## Pb3ZrTi2O9 in P4mm, +0.75% biaxial strain in the (001) plane
B3LYP results
calculated energy band gap: 3.4 eV

## PbZnO2 in P4/nmm, +3% biaxial strain in the (001) plane
PBE+D3(BJ) results
conduction-band effective mass: 0.21 m0

## Ta5VN3 in Cm, monoclinic
r²SCAN results
density of electronic states g(E) within roughly 0.2 eV on either side of the Fermi level: 0.381 states/eV per atom

## rock-salt PbSe in Fm-3m, -2% biaxial strain in the (001) plane
GW (G0W0@LDA) results
calculated energy band gap: 0.3 eV
lab value: unstrained PbSe (halite, Fm-3m): band gap 0.27 eV

## ordered Sn0.5Si0.5O2 in C2, monoclinic, under uniaxial strain of +0.5% in the [010] direction
MACE-MPA-0 (machine-learned potential) results
energy difference ΔE with respect to the unstrained lattice: 0.077 meV atom⁻¹
axial stress under uniaxial loading (tensile positive): 0.272 GPa

## HfSi3O8 in C2, monoclinic, at 9 GPa
optB88-vdW results
calculated energy band gap: 3.7 eV

## GaTiO3 in Pm-3m, cubic
PBE results
density of electronic states g(E) within roughly 0.2 eV on either side of the Fermi level: 0.351 states/eV per atom

## PbZrO3 in Cmcm, +2.4% uniaxial strain along [100]
HSE06@PBE results
calculated lowest direct bandgap: 3.211 eV

## TiTaCoAl3 in Amm2, orthorhombic, ε_biax = +2.25% in the (010) plane
r²SCAN results
density of electronic states g(E) within roughly 0.2 eV on either side of the Fermi level: 0.438 states/eV per atom
energy difference ΔE with respect to the unstrained lattice: 9.408 meV atom⁻¹
average in-plane stress (σxx + σyy)/2 (tensile > 0): 4.419 GPa

## ordered Ga0.2Al0.8As0.8Sb0.2 in R3m, rhombohedral, ε_biax = -0.8% in the (0001) plane
CHGNet 0.3.0 (machine-learned potential) results
atomic volume: 25 Å3/atom

## Sn3S5Se in P3m1, trigonal, ε_biax = -0.75% in the (0001) plane
PBE+D3(BJ) results
atomic volume: 23 Å3/atom

## WCoGe in P-62m, hexagonal
SevenNet-0 (machine-learned potential) results
formation energy from the elements: -0.1 eV atom⁻¹